Computed values

| formula | symmetry | case | method | remark | result |
|---|---|---|---|---|---|
| 4H-SiC | P63mc | C on Si's site next to O on C's site, 4H polytype, charge +1, Cs symmetry, local vibrational mode: the highest of 3, mostly of atoms other than the defect's C and O, in a phonon gap | r²SCAN | its lab check passed, but had no case like this | harmonic frequency 716 cm-1; harmonic LVM frequency (defect carbon as ¹³C instead of ¹²C) 715 cm-1; harmonic wavenumber for ¹²C → ¹³C substitution at a site 1.58 Å from the C atom of the defect 707 cm-1 |
| the aqueous cleavage of the Si-O bond of SiH(GeH3)2-OH (a cluster model of SiGe) by F⁻ | - | 3 further explicit waters, etchant at 1 mol/L, associative path | ωB97M-V/C-PCM//B3LYP-D4 | this method missed its lab check; in ωB97M-V/SMD it lies below a neighboring minimum, so is no barrier from that side | ΔG(separated reactants → TS2) for Si–O bond cleavage with 2 transfers of H at 25 °C 83.6 kJ/mol |
| silicon vacancy close to the interface between an Al₂O₃ overlayer and 4H-SiC(0001) | - | in 4H-SiC at 0.8 Å from interface 1, the Si-face (0001) side contacting Al₂O₃, (3C, 1O)-coordinated site | HSE06 | one site in one model; this method missed its lab check | C1̄3 A_iso for the atom with the most unpaired spin in the -2 charge state 59.1 MHz |
| zinc-blende GaP | F-43m | N on P's site next to a vacancy of Ga, charge -1, spin 1, about C3v symmetry | HSE06 | - | total gallium spin population 0.17 electrons; total nitrogen spin population 0.00 electrons; total phosphorus spin population 1.83 electrons |